First-principles data

DFT-PBEsol gives HgCs<sub>2</sub>TeS (Pmc2<sub>1</sub>, orthorhombic) a formation enthalpy of -0.82 eV/atom.